crystal, system, theory, remark, result
"dehydrated a-SiO2 (strained, exposed Si sites, 1.4 free OH nm⁻²)", "S atom (bonded to H and C, and to Si of the surface) of intact adsorbed BuSH, coverage 0.69 per nm²", r²SCAN ΔSCF on r²SCAN+rVV10 geometries, "not checked against measurements; one small patch, and a learned potential made the glass; the surface is metastable, as it has a lower form", core-level S 2p3/2 binding-energy shift (relative to S bonded to H and C in gaseous BuSH) 1.76 eV; initial-state part of the S 2p3/2 shift (relative to S bonded to H and C in gaseous BuSH) 2.82 eV; final-state (screening) part of the S 2p3/2 shift (relative to S bonded to H and C in gaseous BuSH) -1.06 eV
(-111)-oriented monoclinic HfO2 after surface hydroxylation (2.3 × 10¹⁴ terminal and 2.3 × 10¹⁴ bridging OH groups/cm²), "S atom (bonded to 2 C, and to Hf of the surface) of intact adsorbed thiophene, coverage 0.76 per nm²", r²SCAN ΔSCF on r²SCAN+rVV10 geometries, not checked against measurements, core-level S 2p3/2 binding-energy shift (relative to S bonded to 2 C in gaseous thiophene) -0.44 eV; initial-state part of the S 2p3/2 shift (relative to S bonded to 2 C in gaseous thiophene) 0.83 eV; final-state (screening) part of the S 2p3/2 shift (relative to S bonded to 2 C in gaseous thiophene) -1.27 eV
clean Ru(0001) surface, "S atom (bonded to 2 H, and to 2 Ru of the surface) of intact adsorbed H2S, coverage 0.99 per nm²", PBEsol ΔSCF on r²SCAN+rVV10 geometries, "not checked against measurements; at best metastable, as a reacted form is lower", "core-level S 2p3/2 binding-energy shift (relative to S bonded to 2 H in gaseous H2S, after adding the adsorbate-free surface's work function) -0.87 eV"
adsorbate-free (111) surface of CoSi2 with Si/Co/Si as its top three atomic layers, "S atom (in F3S; bonded to 3 F, and to Co of the surface) of reacted SF6 (split into F3S (on Co) and 3 × F (on Si)), coverage 0.91 per nm²", PBEsol ΔSCF on r²SCAN+rVV10 geometries, not checked against measurements; other products may be lower, "core-level S 2p3/2 binding-energy shift (relative to S bonded to 6 F in gaseous SF6, after adding the adsorbate-free surface's work function) -7.06 eV"
"hydroxylated hexagonal La2O3(0001), with 10.0 OH per nm²", "S atom (in C2H5S; bonded to C, and to La of the surface; accepting 4 H bonds from O) of reacted EtSH (split into C2H5S (on La) and H (on O)), coverage 0.83 per nm²", HSE06 ΔSCF on r²SCAN+rVV10 geometries, "not checked against measurements; one of several forms of this termination; the surface is metastable, as it has a lower form; other products may be lower; a little less sure, as it converged slowly", core-level S 2p3/2 binding-energy shift (relative to S bonded to H and C in gaseous EtSH) -4.34 eV
clean NiAl(110) surface, "S atom (bonded to 2 H, and to Ni of the surface) of intact adsorbed H2S, coverage 1.08 per nm²", r²SCAN ΔSCF on r²SCAN+rVV10 geometries, not checked against measurements, "core-level S 2p3/2 binding-energy shift (relative to S bonded to 2 H in gaseous H2S, after adding the adsorbate-free surface's work function) -1.36 eV; initial-state part of the S 2p3/2 shift (relative to S bonded to 2 H in gaseous H2S, after adding the adsorbate-free surface's work function) 2.13 eV; final-state (screening) part of the S 2p3/2 shift (relative to S bonded to 2 H in gaseous H2S, after adding the adsorbate-free surface's work function) -3.49 eV"
surface-hydroxylated m-ZrO2(-111) (4.5 OH_br/nm²), "S atom (in SH; bonded to H, and to 2 Zr of the surface; accepting an H bond from O) of reacted H2S (split into SH (on Zr) and H (on O)), coverage 0.75 per nm²", PBEsol ΔSCF on r²SCAN+rVV10 geometries, not checked against measurements; other products may be lower, core-level S 2p3/2 binding-energy shift (relative to S bonded to 2 H in gaseous H2S) -3.64 eV
Mo(110) surface with a 1/2 ML (2×1) oxygen overlayer in threefold sites, "S atom (bonded to 2 H, and to Mo of the surface) of intact adsorbed H2S, coverage 0.89 per nm²", RPBE ΔSCF on r²SCAN+rVV10 geometries, "not checked against measurements; at best metastable, as a reacted form is lower", "core-level S 2p3/2 binding-energy shift (relative to S bonded to 2 H in gaseous H2S, after adding the adsorbate-free surface's work function) -1.20 eV"
clean Cu(111) surface, "S atom (bonded to H and C, and to Cu of the surface) of intact adsorbed MeSH, coverage 1.14 per nm²", PBEsol ΔSCF on r²SCAN+rVV10 geometries, not checked against measurements, "core-level S 2p3/2 binding-energy shift (relative to S bonded to H and C in gaseous MeSH, after adding the adsorbate-free surface's work function) -0.88 eV"
bare C54-TiSi2(001), "S atom (bonded to H and C, and to Ti of the surface) of intact adsorbed BuSH, coverage 0.64 per nm²", r²SCAN ΔSCF on r²SCAN+rVV10 geometries, "not checked against measurements; the thin slab distorts; the surface is metastable, as it has a lower form", "core-level S 2p3/2 binding-energy shift (relative to S bonded to H and C in gaseous BuSH, after adding the adsorbate-free surface's work function) -1.31 eV; initial-state part of the S 2p3/2 shift (relative to S bonded to H and C in gaseous BuSH, after adding the adsorbate-free surface's work function) 1.46 eV; final-state (screening) part of the S 2p3/2 shift (relative to S bonded to H and C in gaseous BuSH, after adding the adsorbate-free surface's work function) -2.77 eV"
amorphous InGaZnO4 with 6.9 OH groups/nm², "S atom (in SH; bonded to H, and to Zn of the surface; accepting 2 H bonds from O, donating an H bond to O) of reacted H2S (split into SH (on Zn) and H (on O)), coverage 0.86 per nm²", HSE06 ΔSCF on r²SCAN+rVV10 geometries, "not checked against measurements; one small patch, and a learned potential made the glass; the surface is metastable, as it has a lower form; other products may be lower", core-level S 2p3/2 binding-energy shift (relative to S bonded to 2 H in gaseous H2S) -3.62 eV
clean Si(100)-p(2×2) with buckled dimers, "S atom (bonded to 2 H, and to Si of the surface) of intact adsorbed H2S, coverage 0.85 per nm²", r²SCAN ΔSCF on r²SCAN+rVV10 geometries, "not checked against measurements; at best metastable, as a reacted form is lower", core-level S 2p3/2 binding-energy shift (relative to S bonded to 2 H in gaseous H2S) -0.65 eV; initial-state part of the S 2p3/2 shift (relative to S bonded to 2 H in gaseous H2S) 2.67 eV; final-state (screening) part of the S 2p3/2 shift (relative to S bonded to 2 H in gaseous H2S) -3.32 eV
clean Rh(111) surface, "S atom (in C2H5S; bonded to C, and to 3 Rh of the surface) of reacted EtSH (split into C2H5S (on Rh) and H (on Rh)), coverage 1.01 per nm²", r²SCAN ΔSCF on r²SCAN+rVV10 geometries, not checked against measurements; other products may be lower, "core-level S 2p3/2 binding-energy shift (relative to S bonded to H and C in gaseous EtSH, after adding the adsorbate-free surface's work function) -1.17 eV; initial-state part of the S 2p3/2 shift (relative to S bonded to H and C in gaseous EtSH, after adding the adsorbate-free surface's work function) 2.79 eV; final-state (screening) part of the S 2p3/2 shift (relative to S bonded to H and C in gaseous EtSH, after adding the adsorbate-free surface's work function) -3.96 eV"
clean RuAl(110) surface, "S atom (bonded to 2 Ru and Al of the surface) of adsorbed atomic S, coverage 1.00 per nm²", PBEsol ΔSCF on r²SCAN+rVV10 geometries, not checked against measurements, "core-level S 2p3/2 binding-energy shift (relative to S bonded to 2 H in gaseous H2S, after adding the adsorbate-free surface's work function) -3.91 eV"
clean (0001)-oriented α-Al2O3 surface, "S atom (bonded to H and C, and to Al of the surface) of intact adsorbed EtSH, coverage 0.73 per nm²", r²SCAN ΔSCF on r²SCAN+rVV10 geometries, not checked against measurements, core-level S 2p3/2 binding-energy shift (relative to S bonded to H and C in gaseous EtSH) 0.72 eV; initial-state part of the S 2p3/2 shift (relative to S bonded to H and C in gaseous EtSH) 1.82 eV; final-state (screening) part of the S 2p3/2 shift (relative to S bonded to H and C in gaseous EtSH) -1.10 eV
clean W(110) surface, "S atom (bonded to 2 C, and to W of the surface) of intact adsorbed thiophene, coverage 0.88 per nm²", RPBE ΔSCF on r²SCAN+rVV10 geometries, "not checked against measurements; at best metastable, as a reacted form is lower", "core-level S 2p3/2 binding-energy shift (relative to S bonded to 2 C in gaseous thiophene, after adding the adsorbate-free surface's work function) -1.80 eV"
bare β-Si3N4(0001), "S atom (in SH; bonded to H, and to Si of the surface; donating an H bond to N) of reacted H2S (split into SH (on Si) and H (on N)), coverage 0.67 per nm²", PBEsol ΔSCF on r²SCAN+rVV10 geometries, "not checked against measurements; the surface is metastable, as it has a lower form; other products may be lower", core-level S 2p3/2 binding-energy shift (relative to S bonded to 2 H in gaseous H2S) -2.79 eV
bare (111) surface of cubic bixbyite In2O3, "S atom (in C2H5S; bonded to C, and to 2 In of the surface) of reacted EtSH (split into C2H5S (on In) and H (on O)), coverage 0.56 per nm²", HSE06 ΔSCF on r²SCAN+rVV10 geometries, not checked against measurements; other products may be lower, core-level S 2p3/2 binding-energy shift (relative to S bonded to H and C in gaseous EtSH) -2.15 eV
bare Co(0001), "S atom (bonded to H and C, and to 2 Co of the surface) of intact adsorbed MeSH, coverage 1.19 per nm²", RPBE ΔSCF on r²SCAN+rVV10 geometries, "not checked against measurements; at best metastable, as a reacted form is lower", "core-level S 2p3/2 binding-energy shift (relative to S bonded to H and C in gaseous MeSH, after adding the adsorbate-free surface's work function) -0.75 eV"
(001)-oriented anatase TiO2 after surface hydroxylation (4.7 × 10¹⁴ terminal OH groups/cm²), "S atom (bonded to H and C, and to Ti of the surface) of intact adsorbed EtSH, coverage 0.78 per nm²", HSE06 ΔSCF on r²SCAN+rVV10 geometries, not checked against measurements; the real surface's full reconstruction is left out, core-level S 2p3/2 binding-energy shift (relative to S bonded to H and C in gaseous EtSH) -0.15 eV
bare Ir(111), "S atom (bonded to 3 Ir of the surface) of reacted COS (split into CO (on Ir) and S (on Ir)), coverage 0.98 per nm²", RPBE ΔSCF on r²SCAN+rVV10 geometries, not checked against measurements; other products may be lower, "core-level S 2p3/2 binding-energy shift (relative to S bonded to C in gaseous COS, after adding the adsorbate-free surface's work function) -3.15 eV"